Computed values

When Mg2Sc2Au (I4/mmm) is calculated with PBEsol, the volume is 21.2 Å^3/atom.

When MgSbF5 (Immm) is calculated with PBEsol (remark: without LO-TO splitting), the highest Γ-point phonon frequency is 606 cm^-1.

When Pt4Co2Ni5 (Cm) is calculated with PBEsol, the enthalpy of formation is -0.05 eV per atom.

We ran EAM (force field) on Ni3PdPt2 (P3m1) and found that its G_VRH is 56.82 GPa, its Young's modulus (Voigt–Reuss–Hill average) is 154.2 GPa, its c11 is 269.2 GPa, its c12 is 144.5 GPa, its c13 is 126.1 GPa and its c33 is 281.0 GPa.

When Sn2Cd3Se2Te3 (C2/m) (on the lattice of Sn2Ge3Se2Te3) is calculated with r2SCAN, the average DOS within approximately ±0.2 eV of the Fermi level is 0.086 states/eV per atom.

We ran LDA on Sn3MgO4 (Amm2) and found that its enthalpy of formation is -1.62 eV per atom.

When BiAsO4 (I41/a) is calculated with PBEsol, the harmonic mean of the directional hole effective masses is 1.021 m_e.

We ran LDA on HSbS2 (C2/m) and found that its electron effective mass is 0.35 m_e.

We ran PBEsol on beta-dicobalt diphosphate (↑↑↓) and found that its largest local magnetic moment (spin contribution) is 2.607 Bohr magnetons and its energy referenced to the solution from a parallel initial spin alignment is -4.538 meV per Co atom.

When In2CuPt2MnTi2 (P-4m2) (in the unit cell of Ti2MnPt2CuAl2) is calculated with HSEsol, the calculated E_g is 0.00 eV.

We ran PBEsol on SnAg2BaSe3Te (P1) (-2% (001) biaxial strain) (remark: doubtful: the gap is so narrow that the bands may be crossed or inverted) and found that its calculated E_g is 0.08 eV.

When Zn2RhY3 (P4/mmm) is calculated with MACE-MPA-0 (machine-learned potential), the c44 is 33.31 GPa, the Poisson's ratio (Hill) is 0.297, the polycrystalline longitudinal elastic wave velocity v_l is 4.221 km/s, the S-wave velocity of the polycrystalline material is 2.270 km/s and the Debye characteristic temperature from elastic data is 269.5 K.